Within r²SCAN, MnAgZn2 in Fm-3m is found to have an ε″ (interband, 3 eV) of 9.8 and an ε″ (interband, 5 eV) of 7.3.

RbEuPS4 in P21/m was studied in r2SCAN+rVV10, where its m_h* along b equals 21 m_0.

Rb3Pb4F12 in Im-3 was studied in r²SCAN, where its heat of formation equals -2.59 eV per atom.

Ti3Nb3Al2 in Pmmm was studied in r²SCAN, where its average QTAIM charge of Ti equals 0.88 e, its average QTAIM charge of Nb equals -0.38 e and its average QTAIM charge of Al equals -0.74 e.

La3Al2Ge4 in C2/m was studied in r²SCAN, where its heat of formation equals -0.72 eV per atom.

YGaNpO6 in P-31c was studied in r2SCAN shifted to the HSE06 gap, where its refractive index at 589 nm (E ⊥ c) equals 2.15 and its refractive index along the c axis at 589 nm equals 2.03.

Within r²SCAN, V3Mn3Si2 in R32 is found to have a Re ε_r at 633 nm wavelength of 7.1 and an imaginary part of the dielectric function at 633 nm of 32.

Within r²SCAN, La2PdPt4Sn3 in P-4m2 is found to have a Re ε_r at 633 nm wavelength of -1.4 and an imaginary part of the dielectric function at 633 nm of 14.

Within r²SCAN, CrNi9In2 in P4/mmm is found to have a zz component of the Cr electric-field-gradient tensor in its principal axis system of 0.16 ×10²¹ V/m², a chromium electric field gradient (EFG) asymmetry parameter of 0.00, a Cr quadrupolar coupling constant C_Q (absolute value) of 0.574 MHz, a maximum chromium nuclear quadrupole resonance (NQR) frequency of 0.287 MHz, a zz component of the In electric-field-gradient tensor in its principal axis system of 0.27 ×10²¹ V/m² and an indium electric field gradient (EFG) asymmetry parameter of 0.00.

Within r²SCAN, Y2Sc2Ge2N in I4/mmm is found to have a compression modulus of 100 GPa.

Within r²SCAN, TiCoSi in P-62m is found to have a largest on-site spin moment (sphere-integrated) of 0.92 Bohr magnetons.

Na3Ac2PuSe6 in C2/m was studied in r2SCAN+rVV10, where its average Bader volume per Na atom equals 10.0 Å³, its average Bader volume per Ac atom equals 25.5 Å³, its average Bader volume per Pu atom equals 22.0 Å³ and its average Bader volume per Se atom equals 40.5 Å³.